Simulation summary

At the HSE06 level, the La_Hf–Si_Hf complex in ordered Hf0.5Zr0.5O2 in Pc (polar orthorhombic phase, Hf and Zr in alternate (001) planes, charge 0, spin 1/2, about C1 symmetry, nucleus: Zr with 7 O at 2.06 to 2.33 Å, 2.17 Å from the atom with the most spin) (remark: a lower, rearranged state exists; the isotropic part is numerically unsure by about 3 MHz; the isotropic part lacks core polarization) shows a smallest-magnitude principal value of the ⁹¹Zr hyperfine tensor of 2.43 MHz, a zirconium-91 principal hyperfine coupling (intermediate in magnitude) of 3.07 MHz and an A(⁹¹Zr) principal value (largest in magnitude) of -5.70 MHz.
At the HSE06 level, La on Zr's site next to Ti on Zr's site in monoclinic ZrO2 in P21/c (charge 0, spin 1/2, about C1 symmetry, nucleus: Zr with 7 O at 2.02 to 2.36 Å, 2.18 Å from the atom with the most spin) (remark: a lower, rearranged state exists; the isotropic part is numerically unsure by about 3 MHz; the isotropic part lacks core polarization) shows a smallest-magnitude principal value of the ⁹¹Zr hyperfine tensor of 11.9 MHz, a zirconium-91 principal hyperfine coupling (intermediate in magnitude) of 13.5 MHz and an A(⁹¹Zr) principal value (largest in magnitude) of 14.0 MHz.